Computed values

Crystal & Symmetry & Method & Result \\
\hline
YScNi2Al4 & Amm2 & DFT (r2SCAN) & mean atoms-in-molecules (AIM) charge on Y 1.57 e; mean atoms-in-molecules (AIM) charge on Sc 1.52 e; mean atoms-in-molecules (AIM) charge on Ni -3.21 e; mean atoms-in-molecules (AIM) charge on Al 0.83 e \\
Sr3BiTe4 & I4/mmm & r²SCAN+rVV10 & mean atoms-in-molecules (AIM) charge on Sr 1.48 e; mean atoms-in-molecules (AIM) charge on Bi 0.50 e; mean atoms-in-molecules (AIM) charge on Te -1.24 e \\